Calculated properties

According to transition-state theory on rev-vdW-DF2//r2SCAN+rVV10, the reaction OH* + Hhfac → hfac* + H2O (Hhfac = hexafluoroacetylacetone (enol)) on amorphous Al2O3 with 7.2 OH per nm² (1.11 nm² cell, gas at 10 Pa) (remark: this method missed its lab check on sticking probabilities; no saddle was found; one patch of a glass that a learned potential made; the slab has a lower form; with estimated vibrations) has a log10 of the net rate per site in s⁻¹, ignoring competing reactions (150 °C) of -0.6, a log10 of the net rate per site in s⁻¹, ignoring competing reactions (250 °C) of -0.2, a log10 of the net rate per site in s⁻¹, ignoring competing reactions (350 °C) of 0.1 and a log10 of the net rate per site in s⁻¹, ignoring competing reactions (450 °C) of 0.3.

At the CCSD(T)//PBE0-D3(BJ) level, the gas-phase reaction ZrCp(OMe)3 → ZrCp(OMe)2 + OMe (remark: not checked against measurements) shows a bond dissociation enthalpy at 298 K of 447.9 kJ/mol.

According to ωB97M-V/C-PCM//B3LYP-D4, H2O2 + Si(OH)3(AsH2) → H2O + Si(OH)3(OAsH2) (in water) (undissociated molecules at 1 mol/L in pure water, no explicit solvent) (remark: checked against only a few measurements) has a Gibbs energy of reaction at 25 °C of -389.8 kJ/mol.

At the RPBE//r2SCAN+rVV10 level, the reaction As2(g) → As2* (adsorption of a growth species) on clean Si(111)-(2×2) with adatoms (1.54 nm² cell) (remark: not checked against measurements; a bond of the slab itself opens; includes a rearrangement of the surface) shows an adsorption energy (negative if bound) of -2.35 eV.